1. beryllium chromium nitride (BeCrN$_2$) (R3m): r2SCAN calculated band gap E$_g$ 0.49 eV
2. MgSb$_4$Te$_4$ (P$\bar{3}$m1), start: HSE06: G0W0 from HSE06 with spin-orbit coupling G₀W₀ margin of the topological class 0.34 eV, E$_{inv}$ (G0W0, negative for inverted bands) -0.37 eV
3. yttrium iron rhodium silicide (YFeRhSi$_2$) (P4/nmm): r2SCAN average volume per atom 15.9 A^3/atom
4. Cu3Ge2Os2O12 (Pn-3): r²SCAN+U ρ 7.83 g/cm^3, formation energy ΔE$_{cp}$ relative to the most competing phases 46 meV atom⁻¹
5. Cs$_2$SiH$_6$ (Fm$\bar{3}$m): HSE06 calculated minimum vertical gap between the valence and conduction bands 3.80 eV
6. strontium magnesium hydride (SrMgH$_4$) (Cmc2$_1$): r2SCAN net spin moment 0.00 Bohr magnetons per atom
7. yttrium scandium oxide (Y$_3$ScO$_6$) (R$\bar{3}$): r2SCAN average volume per atom 14.1 A^3/atom
8. titanium niobium oxide (TiNb$_3$O$_6$) (R$\bar{3}$): r²SCAN+U K$_0$ 164 GPa
9. SrTiNb2N5 (Cmcm): r2SCAN ρ 6.08 g/cm^3, formation energy ΔE$_{cp}$ relative to the most competing phases 5 meV atom⁻¹, crystal binding energy relative to isolated atoms 6.16 eV per atom, N(E$_F$) 0.25 per eV per atom
10. francium telluride (Fr$_2$Te) (Fm$\bar{3}$m): r²SCAN+rVV10 K$_0$ 12 GPa
11. nickel molybdenum oxide (Ni$_2$Mo$_3$O$_8$) (P6$_3$mc): r²SCAN+U K$_0$ 193 GPa
12. SiNI (Pca21): diffusion Monte Carlo on cohesion (with LDA's fixed nodes) E$_{coh}$ (DMC) 4.50 eV per atom